Calculated properties

| formula | system | method | remark | average BEC of O along a [e] | mean Born effective charge Z*bb of O [e] | mean O Born charge Z* parallel to the c axis [e] |
|---|---|---|---|---|---|---|
| perovskite BaSnO3 | (111) film at -2% biaxial strain, space group R-3m, pseudocubic axes a ≤ b ≤ c | PBEsol on r2SCAN+rVV10 geometries | not checked against measurements | -2.40 | -2.40 | -2.40 |